vacuum-separated HfO2 (101) slab containing 8 cation planes and constructed from the non-centrosymmetric orthorhombic structure (space group Pca2_1), polar axis c, 1×2 cell, with 3 × (F⁻ added on the positive face and O replaced by F on the negative face) per 73 Å² cell
functional: r2SCAN+rVV10
remark: not checked against measurements
effective coordination number in cation layer 1 (counted from the polarization's positive face): 5.2
effective coordination number in cation layer 2 (counted from the polarization's positive face): 6.7
effective coordination number in cation layer 3 (counted from the polarization's positive face): 6.7
effective coordination number in cation layer 4 (counted from the polarization's positive face): 6.8
effective coordination number in cation layer 5 (counted from the polarization's positive face): 6.7
effective coordination number in cation layer 6 (counted from the polarization's positive face): 6.6

aqueous conversion of [Zn(C2H4NO2)(H2O)4]⁺ (octahedral, singlet, ligand bound by 1 amine N and 1 carboxyl O) to [Zn(C2H4NO2)(H2O)3]⁺ (trigonal bipyramidal, singlet, ligand bound by 1 amine N and 1 carboxyl O), balanced by liquid water; ligand, in any protonation state: glycinate
functional: LC-ωPBE-D3(BJ)/SMD//B3LYP-D4 with no outer waters
remark: not checked against measurements
standard Gibbs energy change at 25 °C: -0.7 kJ/mol

Si(001)-2×1 with all other surface sites capped by H, band of the bend of SiH bonded to three Si (4 modes per cell) at the reacting site after the step Cl* + H* → HCl(g) (with one atom from each of two neighbouring top atoms that aren't dimerised (SiH-Cl and SiH-H); each site atom also has an outer H), 2.4 nm² cell
functional: GGA-PBEsol
remark: not checked against measurements; the product may have lower forms
infrared intensity (per cell, field normal to the surface): 0.3 km/mol

amorphous InGaZnO4 of low density (5.24 g/cm³), O atom (bonded to 2 In and 1 Ga at 1.91 to 2.11 Å), defect-free, quenched sample 7
functional: HSE06 on r2SCAN geometries
remark: such values missed their lab check; a learned potential made the glass
quadrupole coupling C_Q of ¹⁷O: 6.01 MHz

vacuum-separated ZrO2 (101) slab containing 8 cation planes and constructed from the non-centrosymmetric orthorhombic structure (space group Pca2_1), polar axis c, with 3 HCl taken up on each face per 37 Å² cell
functional: r2SCAN+rVV10
remark: not checked against measurements
energy of the crystal that it was cut from relative to the bulk monoclinic (P21/c) phase: 34.8 meV per cation

amorphous organosilicate dielectric (SiCOH) averaging 0.33 methyl groups per silicon atom (simulated as Si30C10O55H30), reaction Si-CH3 + H2 → Si-H + CH4 of one molecule with one Si-CH3 bond, at one 1.83 Å bond picked as typical, with the attacked Si bonded to 3 O and 1 C, and the leaving C to 3 H and 1 Si at angles of 110°, 111° and 112° to the bond
functional: PBE0-D3(BJ) on r2SCAN+rVV10 geometries
remark: barely checked against measurements; the glass is a bond-switching model; other bonds change too; probably about 0.2 eV too low, to judge by coupled cluster on molecules
transition-state energy (relative to the free gas and the empty glass): 2.95 eV
activation barrier (from the molecule's lowest state beside the bond): 2.98 eV

In-Ga-Zn oxide (amorphous, 1:2:1 metal atomic ratio), Ga atom (bonded to 4 O at 1.80 to 1.93 Å) (the higher in coupling of 2 such), defect-free, quenched sample 3
functional: r²SCAN
remark: such values missed their lab check; a learned potential made the glass
quadrupole coupling C_Q of ⁷¹Ga: 16.9 MHz
field-gradient asymmetry η: 0.78

Lu-doped polar orthorhombic ZrO2 (Pca2₁) with Lu on 6.25% of cation sites and charge-compensating vacancies on 1.56% of O sites, (111) film at 0% biaxial strain, one quasi-random Zr30Lu2O63 cell, single domain, axis 1 the long one and 3 along the polarization as counted from fluorite
functional: LDA
remark: not checked against measurements
elastic constant C11: 384 GPa
elastic constant C22: 384 GPa
elastic constant C33: 377 GPa
elastic constant C23: 135 GPa
elastic constant C13: 131 GPa
elastic constant C12: 165 GPa